First-principles data

We ran PET-OMAD-S+D3(BJ) (machine-learned potential) on Al2As3Ga(11-20) surface in #156 (4.0 Å film) and found that its surface formation energy is 0.89 J m⁻². When the (11-20) surface of TiNbC2 in R-3m (7.7 Å film) is calculated with DFT (r2SCAN), the surface formation energy is 3.53 J m⁻². When GePt2Si(010) surface in #11 (5.5 Å film) is calculated with rSCAN (remark: doubtful: it includes the strain energy of another functional's geometry), the surface formation energy is 1.34 J m⁻². We ran MACE-MPA-0 (machine-learned potential) on LaO6Sc2Y(010) surface in #8 (6.8 Å film) and found that its surface formation energy is 1.09 J m⁻². When CN2Ta3(010) surface in #8 (8.9 Å film) is calculated with SevenNet-l3i5 (machine-learned potential), the surface formation energy is 2.54 J m⁻². When CoGe2(10-10) surface in #164 (10.5 Å film) is calculated with DFT-PBE, the surface formation energy is 0.48 J m⁻². We ran DFT-PBE on B32 NaTl(001) surface (15.0 Å film) (remark: doubtful: it includes the strain energy of another functional's geometry) and found that its surface formation energy is 0.32 J m⁻². When the (001) surface of epsilon-FeSi in P213 (6.6 Å film) is calculated with DFT-PBEsol (remark: doubtful), the surface formation energy is 2.76 J m⁻². We ran DFT-PBEsol on CGeSi2(100) surface in #31 (6.8 Å film) and found that its surface formation energy is 1.25 J m⁻². When BaS2Te(100) surface in #113 (10.8 Å film) is calculated with DFT-PBEsol, the surface formation energy is 0.40 J m⁻². When the (10-10) surface plane of low quartz (O2Si) (11.6 Å film) is calculated with MACE-MPA-0 (machine-learned potential), the surface formation energy is 2.24 J m⁻². In the lab, it shows a surface energy of 1 J/m² (quartz, single crystal, (10-10) face). When CoNi(10-10) surface in #166 (4.2 Å film) is calculated with SevenNet-0 (machine-learned potential), the surface formation energy is 2.25 J m⁻².